Simulation summary

At the HSE06 + spin-orbit coupling level, the interface of GaSb0.75As0.25 with In0.25Al0.25Ga0.5As, (001) orientation, at the in-plane lattice constant of InP shows an electron barrier from the first layer into the second of -0.267 eV, a hole barrier from the first layer into the second of 0.677 eV, a theoretical first layer's gap of 0.634 eV and a theoretical second layer's gap of 1.044 eV.
According to r2SCAN, Lu3Si5 deposited on Si(001) has an interface energy of 0.83 J/m².
At the r2SCAN+rVV10 level, SrMg2Bi2(10-11) (P-3m1) covered by Ba3Nb2O8(01-15) (R-3m) shows a work of separation of 0.77 J/m², a shortest distance across of 1.95 Å and an interface dipole of -0.59 eV.
According to r2SCAN with HSE06 band edges, TiRu deposited on GaN(0001) (remark: this method failed its lab check) has an electron barrier of 0.46 eV and a hole barrier of 2.69 eV.
According to r2SCAN+rVV10, K2SO4(100) (Pnma) covered by RbO(011) (Immm) has a work of separation of 0.27 J/m², a shortest distance across of 2.45 Å and an interface dipole of 0.11 eV.
At the r2SCAN+rVV10 level, TiN(100) (Fm-3m) covered by AlN(10-10) (P63mc) (remark: this method missed its lab check) shows an electronic permittivity of the film along the normal of 4.20.
At the r2SCAN level, substitutional Si on the Ga site at the Au(001)/β-Ga2O3(100) interface (incorporated dose: 2.83x10^14 at/cm2) (remark: a lone dopant may differ; an idealized interface; this method failed its lab check on Si and Ge) shows an energy relative to the main interface site (in place of Ga, in the interior of β-Ga2O3) of 0.72 eV, an energy relative to the main interface site (in place of Ga, in the sixth atomic layer of β-Ga2O3) of 1.38 eV, an energy relative to the main interface site (in place of Ga, in the fourth atomic layer of β-Ga2O3) of 0.13 eV, an energy relative to the main interface site (in place of Ga, in the second atomic layer of β-Ga2O3) of 0.00 eV and an energy relative to the main interface site (in place of Ga, in the first atomic layer of β-Ga2O3) of 0.91 eV.
According to r2SCAN with hybrid band edges, an Al0.5Si0.5O1.5N0.17/4H-SiC gate stack (remark: a learned potential made the glass) has a hole barrier of 2.636 eV.